Simulation summary

Q: What does BLYP give for a (110)-oriented surface of orthorhombic tridymite (SiO2) (C2221, orthorhombic) (4.4 Å film)?
A: The ionization potential is 8.15 eV.
Experimentally, SiO2 (amorphous) has an ionisation energy of 9.4 eV.

Task: estimate the GGA-PBEsol result for a (100)-oriented surface of ZrO2 (P42/nmc, tetragonal) (10.8 Å film).
Answer: ionization potential 5.82 eV

Q: What does r²SCAN give for a (100)-oriented surface of GaCuO2 (Pna21, orthorhombic) (8.0 Å film)?
A: The ionization potential is 5.29 eV.

Task: estimate the WC result for the (010) surface of AgInS2 (Pna21) (8.2 Å film).
Answer: ionization potential 5.92 eV

Task: estimate the GGA-PBEsol result for a (001)-oriented surface of KF (Fm-3m, cubic) (21.3 Å film).
Answer: ionization potential 6.06 eV
Experimentally, KF (Fm-3m) has an ionisation energy of 10.44 eV (photoelectric threshold).

Q: What does GGA-PBEsol give for a (010)-oriented surface of Al3PAsSb (Cm, monoclinic) (6.1 Å film)?
A: The ionization potential is 5.31 eV.

Q: What does GGA-PBEsol give for a (11-20)-oriented surface of InLiTe2 (P3m1, trigonal) (11.3 Å film)?
A: The ionization potential is 5.38 eV.

Task: estimate the HSE result for a sheet of Mo2WSeS5 (remark: doubtful).
Answer: ionization potential 5.97 eV

Q: What does HSE06@PBE give for a (11-20)-oriented surface of AlYO3 (R-3c, rhombohedral) (10.6 Å film)?
A: The ionization potential is 7.74 eV.

Q: What does HSE06@PBE give for the (001) surface of rock-salt RbF (Fm-3m) (11.5 Å film)?
A: The ionization potential is 7.43 eV.

Task: estimate the r²SCAN result for a (100)-oriented surface of In2BAs3 (Imm2, orthorhombic) (3.9 Å film).
Answer: ionization potential 5.23 eV

Q: What does GGA-PBE give for a (001)-oriented surface of tetragonal gamma-AlLiO2 (4.7 Å film)?
A: The ionization potential is 6.07 eV.